Formula, Space group, Functional, Electron occupation of the 5p subshell per cesium atom, "Cesium 5p band centre (filled states only, valence band top at zero) [eV]", Electron occupation of the 3d subshell per cobalt atom, "Cobalt 3d band centre (filled states only, valence band top at zero) [eV]", Electron occupation of the 4p subshell per bromine atom, "Bromine 4p band centre (filled states only, valence band top at zero) [eV]"
monoclinic cesium lithium cobalt bromide (CsLiCoBr₄), P2₁/m, r²SCAN+U+rVV10, 6.0, -7.14, 7.3, -3.45, 5.6, -1.76